- Sb2SeTe2 [#2], neutral interstitial Sb, 30-atom supercell, elemental reference states: rev-vdW-DF2 formation enthalpy 1.7 eV
- MnCu2Ga [P4/mmm], neutral Mn-on-Cu antisite, 32-atom cell, from the pure elements: DFT-PBEsol formation enthalpy 0.5 eV
- Sr2PtH4 [#139], neutral H vacancy (1-fold site), 35-atom supercell, elemental reference states: DFT-HSE06 (remark: doubtful: it includes the strain energy of another functional's geometry) formation enthalpy 1.7 eV
- Sr2In [I4/mmm], neutral Sr vacancy, 27-atom cell, In-rich: DFT-PBEsol formation enthalpy 1.1 eV